Ca2Ir4GeAs3 (P-4m2); r2SCAN meta-GGA; states at Fermi level with spin-orbit coupling 0.32 per eV per atom
Y2RhIrB2N2 (P-4m2); r2SCAN meta-GGA; states at Fermi level with spin-orbit coupling 0.19 per eV per atom; cohesive energy with spin-orbit coupling 6.52 eV/atom